First-principles data

According to r2SCAN+rVV10, LaCuP2 (space group I4/mmm) has a lowest optical vibration at Γ of -210 cm⁻¹ and a highest vibration at Γ, without the longitudinal shift of 305 cm⁻¹. According to r2SCAN+rVV10, NaPa3O8 (space group No. 65) has a lowest optical vibration at Γ of 88 cm⁻¹ and a highest vibration at Γ, with the longitudinal shift of 674 cm⁻¹. According to r2SCAN+rVV10, BiTeI (space group P3m1) has a lowest optical vibration at Γ of 61 cm⁻¹, a highest vibration at Γ, with the longitudinal shift of 156 cm⁻¹ and a mean frequency of the polar vibrations of 65 cm⁻¹. According to r2SCAN+rVV10, dolomite-type MgSn(BO3)2 has a lowest optical vibration at Γ of 217 cm⁻¹ and a highest vibration at Γ, with the longitudinal shift of 1416 cm⁻¹. At the r2SCAN+rVV10 level, vanadyl arsenate (VO(AsO4)) (space group No. 85) shows a lowest optical vibration at Γ of 101 cm⁻¹, a highest vibration at Γ, with the longitudinal shift of 1063 cm⁻¹ and a least principal static permittivity of 4.22. According to r2SCAN+rVV10, Na3LuF6 (space group No. 146) has a lowest optical vibration at Γ of 134 cm⁻¹ and a highest vibration at Γ, with the longitudinal shift of 484 cm⁻¹. According to r2SCAN+rVV10, CuAu-ordered GaAlAs2 (space group P-4m2) has a lowest optical vibration at Γ of 92 cm⁻¹ and a highest vibration at Γ, with the longitudinal shift of 397 cm⁻¹. At the r2SCAN+rVV10 level, RaHfSeS2 (space group No. 46) shows a lowest optical vibration at Γ of -34 cm⁻¹ and a highest vibration at Γ, with the longitudinal shift of 426 cm⁻¹. According to r2SCAN+rVV10, SbAsTe2I2 (space group No. 156) has a lowest optical vibration at Γ of 19 cm⁻¹, a highest vibration at Γ, with the longitudinal shift of 208 cm⁻¹ and a mean frequency of the polar vibrations of 60 cm⁻¹. According to r2SCAN+rVV10, Na7TaAs4 (space group No. 31) has a lowest optical vibration at Γ of 58 cm⁻¹ and a top vibration frequency of 269 cm⁻¹. According to r2SCAN+rVV10, K2HgSe2 (space group Pbam) has a lowest optical vibration at Γ of 33 cm⁻¹ and a highest vibration at Γ, with the longitudinal shift of 268 cm⁻¹. At the r2SCAN+rVV10 level, IrAsSe (space group No. 198) shows a lowest optical vibration at Γ of 121 cm⁻¹ and a highest vibration at Γ, with the longitudinal shift of 285 cm⁻¹.